Simulation summary

With HSE06, we obtain for La<sub>2</sub>Ni(110) [C2/m] (thickness t = 7.0 Å) (remark: doubtful: the cells may differ in a second way, such as a distortion that only some of them made, so their differences needn't come from the stated change) an E<sub>vac</sub> − E<sub>F</sub> of 2.59 eV.

With r2SCAN, we obtain for the (010) surface of TiCoNi2Al2 [Cmmm] (18.6 Å film) a surface energy σ of 1.53 J m-2.

With MACE-MPA-0+D3(BJ) (machine-learned potential), we obtain for a neutral indium vacancy defect (site 3 of 3) in In<sub>5</sub>GaP<sub>6</sub> [C222] (24-atom simulation cell, with respect to the elemental phases) an E<sub>form</sub> of 2.91 eV.

Calculations on nickel-site iron in LaNi<sub>2</sub>Ga [R-3m] (sublattice concentration 1/16) with PBEsol yield a N(E) within ~0.4 eV of E<sub>F</sub> of 0.739 states/eV per atom.

With mBEEF, we obtain for PtSeTe(010) [C2/m] (thickness t = 6.0 Å) (remark: doubtful: it includes the strain energy of another functional's geometry) a surface energy σ of 0.78 J m-2.

Calculations on iridium-site bismuth in Cu3Au-type NbIr<sub>3</sub> (sublattice concentration 1/24) with HSE06 yield a N(E) within ~0.4 eV of E<sub>F</sub> of 0.273 states/eV per atom.

With HSE03, we obtain for BaNiRuGe2 [I-4m2] a N(E) within ~0.2 eV of E<sub>F</sub> of 0.255 states/eV per atom.

With PBEsol, we obtain for a neutral nickel vacancy defect in Pt<sub>4</sub>Ni [I4/m] (simulation box of 30 atoms) a N(E) within ~0.4 eV of E<sub>F</sub> of 1.512 states/eV per atom, a spin polarization around the Fermi energy of -12.39 %, a total spin moment per cell of 4.695 μ_B and a highest spin magnetic moment among all atomic sites of 0.539 μ_B.

Calculations on the (100) surface of Mg2LaZn4 [I4/mmm] (10.4 Å film) with SevenNet-l3i5 (machine-learned potential) yield a surface energy σ of 0.75 J m-2.

Calculations on Al substituting for Zn in NbPd5Zn [P4/mmm] (1 in 4) with r2SCAN yield a N(E) within ~0.4 eV of E<sub>F</sub> of 0.201 states/eV per atom.

With TM, we obtain for Se substituting for O in IrO2 [Pa-3] (1 in 16) a N(E) within ~0.4 eV of E<sub>F</sub> of 0.574 states/eV per atom.

Calculations on SrMgSe<sub>2</sub> [R-3m] with HSE06 yield an enthalpy of formation of -1.78 eV atom⁻¹.

Calculations on a neutral iodine vacancy (site 1 of 4) in elemental iodine [C2] (24-atom simulation cell, with respect to the elemental phases) with HSE06+D3(BJ) (remark: doubtful: it includes the strain energy of another functional's geometry) yield an E<sub>form</sub> of 1.60 eV.

Calculations on the (100) surface of InAl2NP2 [Imm2] (7.5 Å film) with SG4 (remark: doubtful: it includes the strain energy of another functional's geometry) yield a surface energy σ of 0.96 J m-2.

Calculations on Y<sub>4</sub>AgZn(110) [P4/mmm] (thickness t = 12.5 Å) with optB86b-vdW yield an E<sub>vac</sub> − E<sub>F</sub> of 3.26 eV.

With HSE06, we obtain for platinum-site nickel in TaPtCuZn [F-43m] (sublattice concentration 1/8) a substitution energy E<sub>sub</sub> of 1.39 eV.

Calculations on CaMgS<sub>2</sub>(001) [Cmcm] (thickness t = 8.2 Å) with r2SCAN yield a surface energy σ of 0.37 J m-2.

Calculations on NaRhS2 [P-3m1] with mTASK yield an orientationally averaged effective hole mass (harmonic average) of 1.246 m_0.

With r2SCAN+SOC, we obtain for ScHfGe<sub>4</sub>(010) [Amm2] (thickness t = 7.6 Å) a N(E) within ~0.2 eV of E<sub>F</sub> of 0.626 states/eV per atom.

Calculations on FeSn<sub>4</sub>(101) [P4/mcc] (thickness t = 4.2 Å) with r2SCAN (remark: doubtful: it includes the strain energy of another functional's geometry) yield a surface energy σ of 0.41 J m-2.

With HSE06, we obtain for TiTa<sub>8</sub>(100) [I4/mmm] (thickness t = 9.8 Å) an E<sub>vac</sub> − E<sub>F</sub> of 3.73 eV.

Calculations on MnNiCu<sub>2</sub>(100) [I-4m2] (thickness t = 7.2 Å) with HSE06 yield a N(E) within ~0.2 eV of E<sub>F</sub> of 0.294 states/eV per atom, a spin polarization around the Fermi energy of -3.01 % and a highest spin magnetic moment among all atomic sites of 4.370 μ_B.

With r2SCAN, we obtain for the (100) surface of Co2WSi2 [I4/mmm] (7.0 Å film) a surface energy σ of 2.46 J m-2.

Calculations on ordered TlGaS<sub>1.5</sub>Se<sub>0.5</sub> [Pm] with r2SCAN yield a lattice parameter a of 4.813 Å, a b of 3.871 Å, a c of 10.30 Å, a crystal density of 6.261 g/cc, a mean nearest-neighbor separation of 2.471 Å and a mean separation ⟨d⟩ between selenium and its 6 closest neighbors of 3.073 Å.

With rVV10, we obtain for an atomically thin sheet of ordered W<sub>0.5</sub>Mo<sub>0.5</sub>STe [P2/m] (1-layer-thick film) an enthalpy of formation of -0.34 eV atom⁻¹.

With HSE06, we obtain for a neutral N interstitial in TaW2 [I4/mmm] (27-atom cell, W-rich) (remark: doubtful: it includes the strain energy of another functional's geometry) an E<sub>form</sub> of -1.50 eV.

Calculations on a neutral Sc-on-Zn antisite in Sc4Pd2NiZn [R-3m] (32-atom cell, from the pure elements) with MACE-MPA-0 (machine-learned potential) yield an E<sub>form</sub> of 1.42 eV.

Calculations on rhodium-site cobalt in ScRhPtSn [I-4m2] (sublattice concentration 1/8) with HISS yield a N(E) within ~0.4 eV of E<sub>F</sub> of 0.222 states/eV per atom, a spin polarization around the Fermi energy of 2.72 %, a total spin moment per cell of 1.962 μ_B and a highest spin magnetic moment among all atomic sites of 1.891 μ_B.

With HSE06, we obtain for LaYO2 [R-3m] (remark: doubtful: it includes the strain energy of another functional's geometry) an enthalpy of formation of -2.96 eV atom⁻¹.

With PBEsol+DMFT, we obtain for TlCr<sub>5</sub>Se<sub>8</sub> [C2/m] a maximum PM-phase persistent d-shell moment of 3.204 μ_B and a max. instantaneous d moment of 3.415 μ_B.

With r2SCAN, we obtain for boron-site carbon (3-fold site) in Ti<sub>3</sub>B<sub>4</sub> [C2/m] (sublattice concentration 1/20) a substitution energy E<sub>sub</sub> of 0.80 eV.

Calculations on a neutral carbon vacancy defect (site 2 of 4) in Hf<sub>2</sub>Zr<sub>5</sub>C<sub>7</sub> [R-3m] (simulation box of 42 atoms) with r2SCAN yield a N(E) within ~0.4 eV of E<sub>F</sub> of 0.147 states/eV per atom.